rev-vdW-DF2 with spin-orbit coupling predicts that monolayer HfSe2 on a polar monolayer of α-In2Se3-type In2S3 (1×1 on 1×1 cells, the polar layer strained to fit, as the polar layer's dipole switches from away from HfSe2 to toward it) (remark: not checked against measurements; rough, as the gap is nearly or fully closed) has a change in the mean electrostatic potential at HfSe2's atoms relative to the polar layer's of 1.249 V.